{"compound": "clean, distorted cubic TaN(100) surface", "system": "surface Ta atom (bonded to 5 N, and to N of the adsorbate; 0.6 Å below the adsorbate-free surface's top heavy atom; one of 2 alike) beside intact adsorbed SiH(NMe2)3, surface concentration Γ = 0.65 nm⁻²", "method": "r2SCAN ΔSCF on r2SCAN+rVV10 geometries", "remark": "its lab check passed, but had no case like this; the thin slab distorts; the surface is metastable, as it has a lower form; the slab is probably too thin, so it may be 0.4 eV off", "Ta 4f7/2 BE shift from the substrate signal [eV]": -0.22, "Ta 4f7/2 core-level shift excluding final-state screening, relative to the same line of the substrate [eV]": -0.34, "final-state (screening) contribution to the Ta 4f7/2 binding energy shift from the substrate line [eV]": 0.12}